Calculated properties

- orthorhombic Rb2PdSSe (Cmc21): PBEsol (remark: doubtful) directionally averaged hole effective mass (harmonic mean) 1.743 m_0
- (10-10) hexagonal PdAu3Cu2In3 surface (P-62m), slab thickness = 19.8 Å: BLYP (remark: doubtful) electronic DOS in a window of about ±0.2 eV centered on the Fermi energy 0.325 states/eV per atom
- tetragonal Mg3YPd4 (P4/mmm), substitutional zirconium impurity at the yttrium site, site fraction 1/4: r2SCAN a 4.646 Å, cell length c 6.337 Å, ⟨d⟩ from the doped site to its 14 NNs 2.980 Å, volume change per atom -1.115 %
- orthorhombic PdSn5 (Fmmm): LDA electronic DOS in a window of about ±0.4 eV centered on the Fermi energy 0.463 states/eV per atom
- tetragonal Sr2RhAuN (P4/mmm): PBEsol+DMFT maximum PM-phase persistent d-shell moment 0.019 Bohr magnetons, largest equal-time local magnetic moment of any d shell 1.140 Bohr magnetons, ratio of the quasiparticle effective mass to the band mass 1.045
- Zr5Te4 (I4/m), Sc substituting for Zr (12-fold site), 1 in 15: r2SCAN a 10.86 Å, cell length c 3.889 Å, ⟨d⟩ from the doped site to its 12 NNs 3.163 Å, volume change per atom 0.180 %
- orthorhombic ordered In0.25Ga0.75As0.125P0.125Sb0.75 (Imm2): r2SCAN theoretical bandgap energy 0.22 eV
- (110) monoclinic Hg2InSe surface (C2/m), slab thickness = 7.8 Å: PBEsol+D3(BJ) valence band maximum below the vacuum level 4.68 eV
- monoclinic CdSnAt4 (P21/m): r2SCAN+rVV10 cell volume per atom 40.8 A^3/atom
- (100) monoclinic MnBiS2Br surface (C2/m), slab thickness = 6.2 Å: r2SCAN (remark: not the ground state) electron affinity χ 3.89 eV
- (001) monoclinic K2VBr6 surface (C2/m), slab thickness = 11.8 Å: TASK electron affinity χ 5.60 eV
- tetragonal dinickel boride (I4/mcm), substitutional manganese impurity at the nickel site, site fraction 1/16: r2SCAN a 4.957 Å, cell length c 4.222 Å, ⟨d⟩ from the doped site to its 15 NNs 2.476 Å, volume change per atom 1.368 %
- La2Ir3AgGa4 (P-4m2), neutral Ga vacancy (site 2 of 3), 30-atom cell, from the pure elements: SOGGA (remark: doubtful: it includes the strain energy of another functional's geometry) ΔEf 2.57 eV
- (101) tetragonal Ti5Se4 surface (I4/m), slab thickness = 9.7 Å: HSE06 workfunction 3.40 eV
- MnPd2Ga (I4/mmm): MACE-MPA-0 (machine-learned potential) arithmetic mean of the Voigt and Reuss shear moduli 43.87 GPa, Hill-averaged Young's modulus 119.4 GPa, elastic stiffness c11 189.1 GPa, elastic stiffness c12 102.3 GPa, elastic stiffness c13 135.4 GPa, elastic stiffness c33 163.8 GPa
- rhombohedral Ca3Cu7MgZn (R-3m): r2SCAN+rVV10 (remark: doubtful: it includes the strain energy of another functional's geometry) enthalpy of formation -0.09 eV atom⁻¹
- rhombohedral bismuth indate (R3c), substitutional gallium impurity at the indium site, site fraction 1/8: PBEsol theoretical widest gap in the density of states around EF 2.978 eV, theoretical energy separation between the highest filled and lowest empty states 2.978 eV
- (100) tetragonal HfFeNiSi2 surface (I-4m2), slab thickness = 7.4 Å: HSE06 total magnetic moment per atom 0.54 μB per atom
- tetragonal Cr2Fe5 (I4/mmm): r2SCAN electronic DOS in a window of about ±0.2 eV centered on the Fermi energy 0.685 states/eV per atom, spin polarization around the Fermi energy 19.58 %, maximum local spin moment 2.734 Bohr magnetons
- trigonal Ti6Al2N (P-3m1), neutral aluminum-on-titanium antisite, 27-site supercell: r2SCAN electronic DOS in a window of about ±0.4 eV centered on the Fermi energy 0.855 states/eV per atom
- (10-11) rhombohedral GeSi5 surface (R32), H-capped slab of thickness 11.1 Å: SCAN valence band maximum below the vacuum level 4.86 eV
- (11-20) trigonal CsScCdCl6 surface (P312), slab thickness = 6.7 Å: PBEsol electron affinity χ 3.84 eV
- ScCuSe2 (P2/m), Te substituting for Se (next to 2 Cu and 3 Sc), 1 in 16: r2SCAN (remark: doubtful: it includes the strain energy of another functional's geometry) ΔE_sub 0.95 eV
- tetragonal Fe2Al (I4/mmm): PBEsol (remark: doubtful: it relaxed to a cell whose proportions differ from the given one's by over 8%) electronic DOS in a window of about ±0.2 eV centered on the Fermi energy 0.981 states/eV per atom, average Fermi velocity 2.441 10⁵ m/s, spin polarization around the Fermi energy 8.65 %, arithmetic mean of the Voigt and Reuss shear moduli 77.29 GPa, Hill-averaged Young's modulus 195.8 GPa, elastic stiffness c11 176.8 GPa
- trigonal La3FeGa3Ge2 (P31m), neutral hydrogen in an interstitial position, 27-site supercell: r2SCAN greatest distance moved by any host atom 0.189 Å
- (001) orthorhombic Sr2La2O5 surface (Cmce), slab thickness = 10.2 Å: r2SCAN+D3(BJ)-ATM electron affinity χ 1.01 eV
- rhombohedral Ga2AlAs3 (R3), neutral vacancy on the aluminum sublattice (site 1 of 2), 48-atom cell, μi = μi(pure element): SevenNet-l3i5+D3(BJ) (machine-learned potential) ΔEf 2.41 eV
- (010) monoclinic Bi3TeSe3 surface (P21/m), slab thickness = 10.1 Å: r2SCAN+SOC workfunction 4.49 eV
- monoclinic Tl2Fe3S4 (C2/m), neutral vacancy on the iron sublattice (site 1 of 2), 36-site supercell: r2SCAN electronic DOS in a window of about ±0.4 eV centered on the Fermi energy 0.440 states/eV per atom, spin polarization around the Fermi energy 10.02 %, net magnetic moment of the simulation cell (spin only) 39.99 Bohr magnetons, maximum local spin moment 3.335 Bohr magnetons
- monoclinic Mg2Zn5O7 (C2/m), substitutional silver impurity at the zinc site (site 1 of 3), site fraction 1/15: HSE06 ΔE_sub 4.11 eV
- (10-10) hexagonal cesium magnesium triiodide surface (P63/mmc), slab thickness = 7.0 Å: sX-LDA valence band maximum below the vacuum level 5.96 eV
- orthorhombic ordered Mg0.2Zn0.8O (Immm), substitutional gallium impurity at the zinc site (site 1 of 2), site fraction 1/20: r2SCAN+SOC theoretical widest gap in the density of states around EF 1.890 eV, theoretical energy separation between the highest filled and lowest empty states 0.000 eV [measured: Mg0.2Zn0.8O (alloy, wurtzite, P63mc): optical gap = 3.75 eV (film, 300 K, nominal composition, Mg fraction 0.1725 by EDX, Tauc plot of absorption)]